Calculated properties

Y2Sc2GaN5 in R3m
functional: DFT-PBEsol
conduction-band effective mass: 0.27 m_0

Hf3Ge3N8 in #146
functional: BLYP
conduction-band effective mass: 0.34 m_0

TaTl3Se4 in #217
functional: r2SCAN+rVV10
conduction-band effective mass: 0.56 m_0

thortveitite (Sc2Si2O7) in #12
functional: DFT-PBE
conduction-band effective mass: 2.07 m_0

Ta2AlLaO8 in #5
functional: DFT-r2SCAN
conduction-band effective mass: 0.97 m_0

La3Si2N3O4 in #71, +0.75% biaxial strain in the (001) plane
functional: DFT-PBE
conduction-band effective mass: 0.49 m_0

Ti2PbSrO6 in #123, -3% biaxial strain in the (001) plane
functional: vdW-DF-cx
remark: doubtful
conduction-band effective mass: 0.61 m_0

InAl3O6 in R3, +0.75% biaxial strain in the (10-10) plane
functional: DFT-PBEsol
conduction-band effective mass: 0.35 m_0